Calculated properties

1. Cl2 adsorbed on Si0.5Ge0.5(100)-(2×1), with one Cl on each dimer atom, coverage 0.82 per nm², intact: RPBE-D3//r2SCAN+rVV10 (remark: not checked against measurements; one random arrangement of the alloy; at best metastable, as a reacted form is lower in r2SCAN+rVV10) adsorption energy (negative if bound) -0.14 eV
2. Br* on Hf/N-terminated HfN(100): optB88-vdW//rev-vdW-DF2 (remark: the same calculation in rev-vdW-DF2 missed its lab check; the program warned about an electronic state) adsorption energy (negative if bound) -4.35 eV, formation energy (against HBr(g) and H2(g)) -2.72 eV
3. atomic Cl adsorbed on fluorinated β-Ga2O3(010), with 2.9 terminal F and 8.7 bridging F per nm², at an adsorbate coverage of 0.73 per square nanometre: HSE06-D3//r2SCAN+rVV10 (remark: not checked against measurements; the surface is metastable, as it has a lower form) adsorption energy (negative if bound) -0.77 eV, adsorption energy (against half a free Cl2 molecule) 0.55 eV
4. atomic Cl adsorbed on a free monolayer of h-BN, at an adsorbate coverage of 0.74 per square nanometre: r2SCAN+rVV10 (remark: not checked against measurements) adsorption energy (negative if bound) -0.65 eV, adsorption energy (against half a free Cl2 molecule) 0.66 eV
5. AlMe2Cl adsorbed on bare wurtzite ZnO(10-10), molecularly adsorbed at 0.75 per nm²: RPA@PBEsol//r2SCAN+rVV10 (remark: not checked against measurements; counts from the monomer, though the vapour can be largely dimers; at best metastable, as a reacted form is lower in r2SCAN+rVV10) adsorption energy (negative if bound) -2.58 eV
6. MoCl5 adsorbed on fluorinated monoclinic ZrO2(-111), with 18.0 F per nm², coverage 0.75 per nm², intact: r2SCAN+rVV10 (remark: not checked against measurements; the surface is metastable, as it has a lower form; a bond of the surface opens) adsorption energy (negative if bound) -0.86 eV
7. methanol/Rh(111) adsorption system with a clean substrate surface, molecularly adsorbed at 1.01 per nm²: RPBE (remark: the same calculation in r2SCAN+rVV10 missed its lab check) adsorption energy (negative if bound) -0.11 eV
8. atomic O adsorbed on bare bixbyite Y2O3(111), coverage 0.52 per nm²: ωB97M-V//r2SCAN+rVV10 (remark: not checked against measurements) adsorption energy (negative if bound) -2.83 eV, adsorption energy (against half a free O2 molecule) -0.16 eV
9. AlCl3 on GaN(0001) with 75% of top Ga sites capped by OH and 25% by H2O, molecularly adsorbed at 0.95 per nm²: RPBE-D3//r2SCAN+rVV10 (remark: not checked against measurements; the slab has an unscreened polarization field; counts from the monomer, though the vapour can be largely dimers; the surface is metastable, as it has a lower form; a bond of the surface opens) adsorption energy (negative if bound) -2.22 eV
10. AsH3/α-quartz SiO2(0001), geminal silanol density 9.7 nm⁻², molecularly adsorbed at 0.70 per nm²: rev-vdW-DF2//r2SCAN+rVV10 (remark: the same calculation in r2SCAN+rVV10 missed its lab check) adsorption energy (negative if bound) -0.18 eV
11. SiI2 on Co/Si-terminated CoSi(100) with 7.7 preadsorbed O atoms/nm², cell cross-section 1.17 nm^2: rev-vdW-DF2 (remark: this method missed its lab check on clean surfaces; the surface itself rearranges; the layer rearranges into a higher form than its reference, and a lower one may exist; the layer has a lower arrangement that the search missed) adsorption energy (negative if bound) -3.09 eV
12. CF2 adsorbed on hydroxylated α-Al2O3(0001), with 15.3 bridging OH per nm², coverage 0.73 per nm², intact: RPBE-D3//r2SCAN+rVV10 (remark: not checked against measurements) adsorption energy (negative if bound) -0.41 eV
13. PF3-precovered Ir(111) (2.9 PF3 per nm²) with adsorbed POF3, cell cross-section 1.03 nm^2: RPBE//rev-vdW-DF2 (remark: the same calculation in rev-vdW-DF2 missed its lab check on clean surfaces) adsorption energy (negative if bound) 0.61 eV, change in adsorption energy from the clean surface (positive if weaker) 0.04 eV
14. InCl3(ads) on a-InGaZnO4, OH site density 6.9 /nm², molecularly adsorbed at 0.86 per nm²: HSE06-D3//r2SCAN+rVV10 (remark: not checked against measurements; partly dissociated, with a bond stretched by over 18%; one small patch, and a learned potential made the glass; counts from the monomer, though the vapour can be largely dimers; the surface is metastable, as it has a lower form; a bond of the surface opens) adsorption energy (negative if bound) -2.95 eV
15. acetic acid adsorbed on fluorinated rutile SnO2(110), with 4.7 terminal F and 4.7 bridging F per nm², coverage 0.78 per nm², intact: r2SCAN+rVV10 (remark: not checked against measurements; depends on the slab's thickness) adsorption energy (negative if bound) -0.97 eV
16. NH2 adsorbed on Ru(0001), with a full layer of H in fcc hollows, coverage 0.99 per nm², intact: RPA@PBEsol//r2SCAN+rVV10 (remark: not checked against measurements; at best metastable, as a reacted form is lower in r2SCAN+rVV10; a bond of the surface opens) adsorption energy (negative if bound) -1.83 eV